Calculated properties

With ωB97M-V//ωB97X-D3(BJ), we obtain for the ligand redistribution MoCl₅(g) + Zn(C₂H₅)₂(g) → Mo(C₂H₅)Cl₄(g) + Zn(C₂H₅)Cl(g) a Eckart tunneling factor at the highest transition state (100 °C) of 1, a Eckart tunneling factor at the highest transition state (200 °C) of 1, a Eckart tunneling factor at the highest transition state (300 °C) of 1 and a Eckart tunneling factor at the highest transition state (400 °C) of 1. Calculations on H loss from SiHCl* to give SiCl* and H* on the Si-terminated (210) facet of HfSi (axis convention b < c < a) with optB88-vdW//rev-vdW-DF2 (remark: the same calculation in rev-vdW-DF2 missed its lab check) yield an activation barrier from the adsorbed reactant of 0.48 eV. Calculations on KNb4O5F [P4/mmm] (r2SCAN structure) with DFT (r2SCAN) yield a ballistic conductance per area (across the (001) plane) of 0.0746 ×10¹⁵ S/m², a ballistic conductance per area (across the (100) plane) of 0.280 ×10¹⁵ S/m², a ballistic conductance per area (across the (110) plane) of 0.250 ×10¹⁵ S/m², a ballistic conductance per area (across the (101) plane) of 0.252 ×10¹⁵ S/m² and a ballistic conductance per area (across the (111) plane) of 0.239 ×10¹⁵ S/m². With optB88-vdW//r²SCAN+rVV10, we obtain for the reaction WOCl4 → WOCl3* + Cl* (with one of the surface's O pulled off it and onto the W in the product's settled form) on a-Al₂O₃ (7.2 OH/nm²) (surface cell area 1.11 nm²) (remark: r2SCAN+rVV10 missed its lab check on barriers; a higher saddle may lie on the way; one patch of a glass that a learned potential made; other bonds change too; the slab has a lower form) a transition-state energy (relative to the separated reactants) of -1.02 eV.